Within DD-RSH-CAM, In on Al's site in Al4Sb3As [P-43m] (an ordered alloy) is found to have a single stable charge state of the dopant of 0.00 e. Pt(i) in Bi3SbTe6 [R-3m, no. 166] (atomically ordered alloy) was studied in r²SCAN+rVV10 with HSE06 band edges (remark: a lower state may be missing; a further charge may be stable; this method missed its lab check), where its single stable charge state of the dopant equals 0.00 e. Ca on Ge's site in Ge4SeS3 [P-1] (an ordered alloy, on the 2i site with 3 S neighbours at a mean 2.44 Å) was studied in HSE06, where its single stable charge state of the dopant equals 0.00 e. Within r²SCAN+rVV10 with HSE06 band edges, Se(Te) in cubic CdTe is found to have a single stable charge state of the dopant of 0.00 e. Within r²SCAN+rVV10 with HSE06 band edges, Nb(Ga) in zinc-blende GaSb [F-43m, no. 216] is found to have a single stable charge state of the dopant of 0.00 e. Within DD-RSH-CAM, Li(i) in rhombohedral YOF (remark: the carriers may be the host's own; a lower state may be missing; a further charge may be stable; this method missed its lab check) is found to have a single stable charge state of the dopant of 1 e. Sc(Al) in luzonite Ga0.75Al0.25As [P-43m, no. 215] (atomically ordered alloy) was studied in DD-RSH-CAM, where its single stable charge state of the dopant equals 0.00 e. Within HSE06, Y(In) in ordered In0.5Al0.5P [P-4m2, no. 115] is found to have a single stable charge state of the dopant of 0.00 e. Co(Mg) in ordered Mg0.5Zn0.5Se [P-4m2, no. 115] (atomically ordered alloy) was studied in DD-RSH-CAM (remark: this method missed its lab check), where its single stable charge state of the dopant equals 0.00 e. Within HSE06, Ce(Ga) in ordered Ga0.75Al0.25P [P-43m, no. 215] (atomically ordered alloy) (remark: not checked against measurements) is found to have a single stable charge state of the dopant of 0.00 e.